Compound & Space group & Theory & Remark & Result & measured \\
\hline
Cs3TaTe4 & Pnma & hybrid DFT (HSE06) & - & calculated direct band gap 2.38 eV & - \\
WTeSe & P63mc & HSE06+D3 & - & calculated direct band gap 1.92 eV; calculated band-gap energy (incl. SOC) 0.87 eV; mass per unit volume 10.37 g/cm3; energy relative to competing phases 28 meV atom⁻¹ & - \\
O7P2V & P2_1/c & hybrid DFT (HSE06) & - & calculated direct band gap 2.80 eV & - \\
Co2O6Te & P4_2/mnm & hybrid DFT (HSE06) & - & calculated direct band gap 2.94 eV; calculated band-gap energy (incl. SOC) 2.93 eV & - \\
Ga5LuNd2O12 & I4_1/acd & hybrid DFT (HSE06) & 4f levels left out & calculated direct band gap 5.03 eV & - \\
wurtzite AlAs & P6_3mc & hybrid DFT (HSE06) & - & calculated direct band gap 2.53 eV & AlAs (zincblende, F-43m): smallest direct gap = 3.03 eV (300 K, excitonic gap, high impurity content, photoluminescence) \\
Cr2Ge2Ni2O9 & P-3c1 & r²SCAN+U & - & calculated direct band gap 3.00 eV & - \\
AlCuS2 & P2_1 & hybrid DFT (HSE06) & - & calculated direct band gap 3.20 eV; mass per unit volume 3.35 g/cm3; energy relative to competing phases 40 meV atom⁻¹ & AlCuS2 (chalcopyrite, I-42d): band gap = 3.5 eV (298 K), density = 3.47 g/cm³ \\
CdHg2MgTe4 & I-42m & hybrid DFT (HSE06) & - & calculated direct band gap 1.11 eV & - \\
AlO4Ta & Cmmm & hybrid DFT (HSE06) & - & calculated direct band gap 3.49 eV & - \\
KCuAl2Te4 & I-4 & r²SCAN+rVV10 & - & calculated direct band gap 1.14 eV & - \\
O6SbTiY & P312 & hybrid DFT (HSE06) & - & calculated direct band gap 4.79 eV; calculated band-gap energy (incl. SOC) 4.64 eV & - \\